Computed values

Formula; Space group; Case; Functional; Remark; Result; experimental value
Si2CGe; P-4m2; Bi-on-Ge substitution, substituted fraction x = 1/8; PET-OMat-S (machine-learned potential); -; substitutional energy 2.0 eV; -
MgCu4Sn; F-43m; Pd-on-Cu substitution, substituted fraction x = 1/16; PET-OMAD-S (machine-learned potential); -; substitutional energy -0.5 eV; -
MnP-type NiSi; -; As-on-Si substitution, substituted fraction x = 1/16; r2SCAN; -; substitutional energy 0.7 eV; -
rock-salt TiN; Fm-3m; (110) surface, 8.9 Å film; PW91; doubtful: it includes the strain energy of another functional's geometry; surface energy γ 2.8 J/m²; -
Sr2HfSnO6(100) surface; I4/m; slab thickness = 5.8 Å; PBEsol; doubtful: it includes the strain energy of another functional's geometry; surface energy γ 1.2 J/m²; -
wurtzite CdO; P63mc; (10-10) surface, 6.2 Å film; LDA; -; surface energy γ 0.9 J/m²; CdO (Fm-3m): mean surface energy 0.5 J/m² (rough surface enthalpy from heat of dissolution of powder, heat of solution calorimetry)
NbP; I41md; (110) surface, 5.9 Å film; PBE; doubtful: it includes the strain energy of another functional's geometry; surface energy γ 2.2 J/m²; -
orthorhombic SrSnO3(001) surface; Pnma; slab thickness = 11.6 Å; rigid-ion Morse (force field); doubtful; surface energy γ 1.7 J/m²; -
Al7P6As; Cm; neutral missing Al atom (site 4 of 7), supercell size: 42 atoms, reference: pure elements; r²SCAN+rVV10; doubtful: it includes the strain energy of another functional's geometry; formation enthalpy 5.5 eV; -
ordered Ge0.5Si0.5O2(110) surface; C222_1; slab thickness = 5.0 Å; revTPSS; -; electron affinity (EA) 3.9 eV; -
In4NAs3; R3m; -; LDA; -; V/N 24 Å³/atom; -
KO3Br(11-20) surface; R3m; slab thickness = 15.1 Å; r2SCAN; -; electron affinity (EA) 2.1 eV; -